Ru<sub>2</sub>Co<sub>3</sub> [No. 71], (110)-oriented surface, 8.4 Å thick film by HSE (remark: doubtful: it includes the strain energy of another functional's geometry) => surface energy per unit area 2.34 J m-2
Cr<sub>2</sub>As [No. 129], (100)-oriented surface, 7.0 Å thick film by r²SCAN => surface energy per unit area 0.41 J m-2
Ti2Ru3Al [P4/mmm] by GGA-PBEsol => near-Fermi-level density of states (DOS, window half-width ≈ 0.2 eV) 0.406 states/eV per atom
MgTe [No. 216], bromine replacing tellurium, 1 in every 27 substituted by r2SCAN+D3(BJ)-ATM (remark: doubtful) => net spin magnetisation per cell 0.000 μ_B, max. atomic spin moment m<sub>s</sub> 0.000 μ_B
normal spinel MgAl<sub>2</sub>O<sub>4</sub> by HSE06+SOC => calculated largest eigenvalue gap in the neighborhood of the Fermi level 7.181 eV, calculated highest occupied to lowest unoccupied eigenvalue gap 7.181 eV
Ga<sub>5</sub>N<sub>2</sub>PAs<sub>2</sub> [No. 160] by PET-OMat-S (machine-learned potential) => c<sub>44</sub> 40.21 GPa, Poisson's ratio (Voigt–Reuss–Hill average) 0.279, empirical-model Hv 6.287 GPa, polycrystalline longitudinal elastic wave velocity v<sub>l</sub> 5.156 km/s, speed of sound (shear waves, polycrystal) 2.854 km/s, Θ<sub>D</sub> (elastic) 360.5 K
CuAsO<sub>4</sub> [No. 15], nitrogen replacing oxygen (site 2 of 2), 12.5% N doping by LAK => net spin magnetisation per cell 1 μ_B, max. atomic spin moment m<sub>s</sub> 0.695 μ_B
Zr<sub>2</sub>NiZn<sub>3</sub>, film with its surfaces parallel to the (10-10) planes, around 9 Å in thickness, indices relative to the ordered structure's axes, outermost Zn exchanged for Ag by BEEF-vdW (remark: doubtful) => WF 3.95 eV
La<sub>2</sub>AgGa<sub>2</sub> [No. 12], neutral vacancy on the gallium sublattice (9-fold site), 30-atom simulation cell by GGA-PBEsol => near-Fermi-level density of states (DOS, window half-width ≈ 0.4 eV) 0.895 states/eV per atom
CaY<sub>2</sub>Se<sub>4</sub> [No. 10], antimony replacing selenium (4-fold site), 1 in every 16 substituted by HSE => a-axis length 7.092 Å, b-axis lattice constant 4.111 Å, c lattice constant 7.283 Å, mean dopant–neighbour distance over the 4 closest atoms 3.125 Å, relative change in mean atomic volume 1.059 %
TaNiAl2 [P4/mmm], (110) surface, 6.0 Å film by LDA => near-Fermi-level density of states (DOS, window half-width ≈ 0.2 eV) 0.660 states/eV per atom
GaAlAsSb [No. 26], (010)-oriented surface, 21.6 Å thick film by HSE12s => VBM depth below vacuum 4.97 eV